First-principles data

r2SCAN run on tetragonal O4 Pd2 Y1 (#88) finished: slope of ω(P) for the highest-energy phonon = 3.8 cm-1/GPa, Grüneisen constant of the highest-frequency vibration = 1.09, lowest mode Grüneisen parameter γ_i, excluding modes below 50 cm-1 = 0.57, modulus of volume elasticity = 173 GPa